Computed values

Within DFT-r2SCAN, a Zn atom (bonded to 5 O at 2.00 to 2.18 Å) in low-density amorphous structure of InGaZnO$_4$ at 5.24 grams per cubic centimetre (pristine, quenched model 2) (remark: such values missed their lab check; a learned potential made the glass; the sign means little, as η is near 1) is found to have a ⁶⁷Zn NQCC (C_Q) of -20.2 MHz and an asymmetry η$_Q$ of the quadrupole coupling tensor of 0.94.
Within HSE06 on r2SCAN geometries, a Zn atom (bonded to 5 O at 1.92 to 2.33 Å) in non-crystalline In-Zn oxide of metal composition In:Zn = 1:3 (pristine, quenched model 3) (remark: such values missed their lab check; a learned potential made the glass) is found to have a ⁶⁷Zn NQCC (C_Q) of 19.7 MHz.
A Zn atom (bonded to 4 O; 3.30 Å from the defect) at an O vacancy holding one H (charge -1; as H on metal; the missing O was bonded to 2 In and 2 Zn; nearest metals In at 1.7 Å, Zn at 1.9 Å, Zn at 2.0 Å, Zn at 2.6 Å and Zn at 3.3 Å) in amorphous In-Ga-Zn-O (In:Ga:Zn = 1:1:2) was studied in DFT-r2SCAN (remark: such values missed their lab check; a learned potential made the glass; it may ionize in a larger cell; metals trap two of the electrons, and in HSE06 such forms are almost never as stable as charge +1; includes a lasting rearrangement of the glass), where its ⁶⁷Zn NQCC (C_Q) equals -9.1 MHz and its asymmetry η$_Q$ of the quadrupole coupling tensor equals 0.47.
A Zn atom (bonded to 4 O; 3.14 Å from the defect) at an O vacancy (charge +2; the missing O was bonded to 2 Ga and 2 Zn; nearest metals Zn at 2.4 Å, Ga at 2.4 Å, Zn at 2.5 Å, Ga at 3.0 Å and Zn at 3.1 Å) in amorphous In-Ga-Zn-O (In:Ga:Zn = 1:3:6) was studied in DFT-r2SCAN (remark: such values missed their lab check; a learned potential made the glass), where its ⁶⁷Zn NQCC (C_Q) equals -23.9 MHz and its asymmetry η$_Q$ of the quadrupole coupling tensor equals 0.68.
Within LAK on r2SCAN geometries, a Zn atom (bonded to 4 O; to 6 O without the defect; 3.15 Å from the defect) at interstitial H (charge -1; as a hydroxyl; nearest metals In at 2.5 Å, Zn at 2.7 Å, In at 2.8 Å, In at 2.8 Å and In at 3.1 Å) in amorphous In-Ga-Zn oxide (In:Ga:Zn = 2:1:3) (remark: such values missed their lab check; a learned potential made the glass; it may ionize in a larger cell; metals trap two of the electrons, and in HSE06 such forms are almost never as stable as charge +1; includes a lasting rearrangement of the glass) is found to have a ⁶⁷Zn NQCC (C_Q) of -17.5 MHz.
Within DFT-r2SCAN, a Zn atom (bonded to 3 O; 3.33 Å from the defect) at an O vacancy holding one H (charge +1; as H on metal; the missing O was bonded to 4 Zn; nearest metals Zn at 1.7 Å, Zn at 2.1 Å, Zn at 2.7 Å, Zn at 2.7 Å and Ga at 3.2 Å) in amorphous Ga-Zn oxide (Ga:Zn = 1:5) (remark: such values missed their lab check; a learned potential made the glass) is found to have a ⁶⁷Zn NQCC (C_Q) of 42.9 MHz and an asymmetry η$_Q$ of the quadrupole coupling tensor of 0.80.
Within r2SCAN with semicore states, a Zn atom (bonded to 4 O at 1.88 to 2.00 Å) in amorphous In-Ga-Zn-O (In:Ga:Zn = 2:1:1) (pristine, quenched model 4) (remark: such values missed their lab check; a learned potential made the glass) is found to have a ⁶⁷Zn NQCC (C_Q) of 16.6 MHz.
Within DFT-r2SCAN, a Zn atom (bonded to 4 O; to 5 O without the defect; 3.51 Å from the defect) at an O vacancy (charge +2; the missing O was bonded to 1 Ga and 3 Zn; nearest metals Zn at 1.8 Å, Zn at 2.3 Å, Zn at 2.3 Å, Ga at 2.3 Å and Ga at 3.2 Å) in amorphous In-Ga-Zn oxide (In:Ga:Zn = 1:1:4) (remark: such values missed their lab check; a learned potential made the glass; includes a lasting rearrangement of the glass) is found to have a ⁶⁷Zn NQCC (C_Q) of -10.2 MHz and an asymmetry η$_Q$ of the quadrupole coupling tensor of 0.11.
Within DFT-r2SCAN, a Zn atom (bonded to 3 O; to 4 O without the defect; 2.67 Å from the defect) at an O vacancy holding one H (charge +1; as H on metal; the missing O was bonded to 2 Ga and 2 Zn; nearest metals Ga at 1.8 Å, Zn at 2.0 Å, Ga at 2.5 Å, Zn at 2.7 Å and Zn at 2.9 Å) in non-crystalline Ga-Zn oxide of metal composition Ga:Zn = 1:1 (remark: such values missed their lab check; a learned potential made the glass) is found to have a ⁶⁷Zn NQCC (C_Q) of 50.4 MHz and an asymmetry η$_Q$ of the quadrupole coupling tensor of 0.31.
Within HSE06 on r2SCAN geometries, a Zn atom (bonded to 4 O at 1.90 to 2.06 Å) (the lower in coupling of 2 such) in amorphous In-Ga-Zn-O (In:Ga:Zn = 5:1:6) (pristine, quenched model 2) (remark: such values missed their lab check; a learned potential made the glass) is found to have a ⁶⁷Zn NQCC (C_Q) of -14.7 MHz.
Within LAK on r2SCAN geometries, a Zn atom (with a share of the trapped electrons; neighbours O at 1.94 and 2.09 Å; nearest metal Zn at 2.36 Å; 2.7 Å from the defect) at interstitial H (charge -1; as a hydroxyl; nearest metals Zn at 2.4 Å, Ga at 2.4 Å, Zn at 2.4 Å, Zn at 2.7 Å and Zn at 2.7 Å) in non-crystalline Ga-Zn oxide of metal composition Ga:Zn = 1:2 (remark: such values missed their lab check; a learned potential made the glass; metals trap two of the electrons, and in HSE06 such forms are almost never as stable as charge +1; the sign means little, as η is near 1) is found to have a ⁶⁷Zn NQCC (C_Q) of 41.3 MHz and an asymmetry η$_Q$ of the quadrupole coupling tensor of 0.87.